Simulation summary

| crystal | space group | method | remark | result |
|---|---|---|---|---|
| kagome-staircase nickel orthovanadate | - | r2SCAN | - | elongation of the Wulff shape 1.07; equilibrium crystal shape (ECS) flatness 1.03; largest {hkl} Wulff area fraction 35 %; average surface energy γ_avg of the Wulff particle 1.087 J/m²; E_form (5 nm NP) -1.880 eV atom⁻¹; degree of sphericity of the equilibrium crystal habit 0.95 |
| Zr6CoSb2 | P-62m | r2SCAN | - | elongation of the Wulff shape 1.06; equilibrium crystal shape (ECS) flatness 1; largest {hkl} Wulff area fraction 40.4 %; average surface energy γ_avg of the Wulff particle 1.62 J/m²; E_form (5 nm NP) -0.342 eV atom⁻¹; degree of sphericity of the equilibrium crystal habit 0.96 |
| Y2Zr2N3 | C2/m, #12 | r2SCAN | - | elongation of the Wulff shape 1.18; equilibrium crystal shape (ECS) flatness 1; largest {hkl} Wulff area fraction 67 %; average surface energy γ_avg of the Wulff particle 1.396 J/m²; E_form (5 nm NP) -1.477 eV atom⁻¹; degree of sphericity of the equilibrium crystal habit 0.83 |
| MnCo2Ga8 | Cmmm, #65 | r2SCAN | - | elongation of the Wulff shape 1.13; equilibrium crystal shape (ECS) flatness 1.01; largest {hkl} Wulff area fraction 23 %; average surface energy γ_avg of the Wulff particle 1.16 J/m²; E_form (5 nm NP) 0.000 eV atom⁻¹; degree of sphericity of the equilibrium crystal habit 0.95 |
| Cd3BeTe4 | P-43m, #215 | r2SCAN+rVV10 | - | elongation of the Wulff shape 1; equilibrium crystal shape (ECS) flatness 1; largest {hkl} Wulff area fraction 98 %; average surface energy γ_avg of the Wulff particle 0.392 J/m²; E_form (5 nm NP) -0.373 eV atom⁻¹; degree of sphericity of the equilibrium crystal habit 0.91 |
| LiGe | I41/a, #88 | r2SCAN+rVV10 | - | elongation of the Wulff shape 1.18; equilibrium crystal shape (ECS) flatness 1; largest {hkl} Wulff area fraction 28 %; average surface energy γ_avg of the Wulff particle 0.714 J/m²; E_form (5 nm NP) -0.208 eV atom⁻¹; degree of sphericity of the equilibrium crystal habit 0.95 |
| Sc4TeS2 | Cmcm | r2SCAN | - | elongation of the Wulff shape 1.17; equilibrium crystal shape (ECS) flatness 1.056; largest {hkl} Wulff area fraction 57 %; average surface energy γ_avg of the Wulff particle 0.79 J/m²; E_form (5 nm NP) -1.449 eV atom⁻¹; degree of sphericity of the equilibrium crystal habit 0.88 |
| barite-type barium selenate | - | r2SCAN | - | elongation of the Wulff shape 1.028; equilibrium crystal shape (ECS) flatness 1.15; average surface energy γ_avg of the Wulff particle 0.41 J/m²; E_form (5 nm NP) -1.819 eV atom⁻¹ |
| IrAg3 | Cmmm, #65 | r2SCAN | - | elongation of the Wulff shape 1.228; equilibrium crystal shape (ECS) flatness 1; largest {hkl} Wulff area fraction 43 %; average surface energy γ_avg of the Wulff particle 1.15 J/m²; E_form (5 nm NP) 0.321 eV atom⁻¹; degree of sphericity of the equilibrium crystal habit 0.92 |
| ScTi3N | Pmn21, #31 | r2SCAN | - | elongation of the Wulff shape 1.05; equilibrium crystal shape (ECS) flatness 1.184; largest {hkl} Wulff area fraction 37 %; average surface energy γ_avg of the Wulff particle 1.92 J/m²; E_form (5 nm NP) -0.553 eV atom⁻¹; degree of sphericity of the equilibrium crystal habit 0.95 |
| CuAl2-type iron digermanide | - | r2SCAN | - | elongation of the Wulff shape 1; equilibrium crystal shape (ECS) flatness 1.159; average surface energy γ_avg of the Wulff particle 1.08 J/m²; E_form (5 nm NP) 0.223 eV atom⁻¹ |
| Ir3Se8 | R-3 | r2SCAN+rVV10 | - | elongation of the Wulff shape 1.05; equilibrium crystal shape (ECS) flatness 1; largest {hkl} Wulff area fraction 18 %; average surface energy γ_avg of the Wulff particle 0.993 J/m²; E_form (5 nm NP) -0.216 eV atom⁻¹; degree of sphericity of the equilibrium crystal habit 0.97 |
| Nd4ZnTe3 | Cmmm, #65 | r2SCAN+rVV10 | - | elongation of the Wulff shape 1.03; equilibrium crystal shape (ECS) flatness 1.05; largest {hkl} Wulff area fraction 67 %; average surface energy γ_avg of the Wulff particle 0.70 J/m²; E_form (5 nm NP) -1.163 eV atom⁻¹ |
| BaNb2O3(PO4)2 | R-3m | r2SCAN | with most of the surface rearranged | elongation of the Wulff shape 1; equilibrium crystal shape (ECS) flatness 1.53; largest {hkl} Wulff area fraction 42 %; average surface energy γ_avg of the Wulff particle 0.79 J/m²; E_form (5 nm NP) -2.750 eV atom⁻¹; degree of sphericity of the equilibrium crystal habit 0.88 |
| Bi2InTe4 | R-3m | r2SCAN+rVV10 | - | elongation of the Wulff shape 1; equilibrium crystal shape (ECS) flatness 2.15; largest {hkl} Wulff area fraction 45 %; average surface energy γ_avg of the Wulff particle 0.284 J/m²; E_form (5 nm NP) -0.197 eV atom⁻¹; degree of sphericity of the equilibrium crystal habit 0.83 |
| RbB3O5 | P212121 | r2SCAN | - | elongation of the Wulff shape 1.18; equilibrium crystal shape (ECS) flatness 2.534; largest {hkl} Wulff area fraction 33 %; average surface energy γ_avg of the Wulff particle 0.46 J/m²; E_form (5 nm NP) -2.522 eV atom⁻¹; degree of sphericity of the equilibrium crystal habit 0.77 |
| Dy5Ni2Sb | I4/mcm | r2SCAN+rVV10 | - | elongation of the Wulff shape 1; equilibrium crystal shape (ECS) flatness 1.12; largest {hkl} Wulff area fraction 20.2 %; average surface energy γ_avg of the Wulff particle 1.27 J/m²; E_form (5 nm NP) -0.368 eV atom⁻¹; degree of sphericity of the equilibrium crystal habit 0.97 |
| Nd4Cu3Bi8 | P-4m2, #115 | r2SCAN+rVV10 | - | elongation of the Wulff shape 1; equilibrium crystal shape (ECS) flatness 1.09; largest {hkl} Wulff area fraction 40 %; average surface energy γ_avg of the Wulff particle 0.87 J/m²; E_form (5 nm NP) -0.447 eV atom⁻¹; degree of sphericity of the equilibrium crystal habit 0.95 |
| Ba3WN4 | Pbca, #61 | r2SCAN+rVV10 | - | elongation of the Wulff shape 1.16; equilibrium crystal shape (ECS) flatness 1.119; largest {hkl} Wulff area fraction 48 %; average surface energy γ_avg of the Wulff particle 0.78 J/m²; E_form (5 nm NP) -1.045 eV atom⁻¹; degree of sphericity of the equilibrium crystal habit 0.88 |
| Li2SrI4 | C2/m, #12 | r2SCAN+rVV10 | - | elongation of the Wulff shape 1.031; equilibrium crystal shape (ECS) flatness 1.63; largest {hkl} Wulff area fraction 27 %; average surface energy γ_avg of the Wulff particle 0.21 J/m²; E_form (5 nm NP) -1.522 eV atom⁻¹; degree of sphericity of the equilibrium crystal habit 0.89 |
| Cu2SeCl | I-42d | r2SCAN | with most of the surface rearranged | elongation of the Wulff shape 1.04; equilibrium crystal shape (ECS) flatness 1; largest {hkl} Wulff area fraction 37 %; average surface energy γ_avg of the Wulff particle 0.26 J/m²; E_form (5 nm NP) -0.329 eV atom⁻¹; degree of sphericity of the equilibrium crystal habit 0.95 |
| Hf2Al3 | Fdd2, #43 | r2SCAN | - | elongation of the Wulff shape 1.04; equilibrium crystal shape (ECS) flatness 1.027; largest {hkl} Wulff area fraction 23 %; average surface energy γ_avg of the Wulff particle 1.95 J/m²; E_form (5 nm NP) -0.209 eV atom⁻¹; degree of sphericity of the equilibrium crystal habit 0.97 |
| In6Se7 | P21/m, #11 | r2SCAN+rVV10 | - | elongation of the Wulff shape 1.056; equilibrium crystal shape (ECS) flatness 1.29; largest {hkl} Wulff area fraction 26 %; average surface energy γ_avg of the Wulff particle 0.42 J/m²; E_form (5 nm NP) -0.555 eV atom⁻¹; degree of sphericity of the equilibrium crystal habit 0.91 |
| Ti8N5 | P-4m2, #115 | r2SCAN | - | elongation of the Wulff shape 1.01; equilibrium crystal shape (ECS) flatness 1; largest {hkl} Wulff area fraction 65 %; average surface energy γ_avg of the Wulff particle 1.828 J/m²; E_form (5 nm NP) -1.388 eV atom⁻¹ |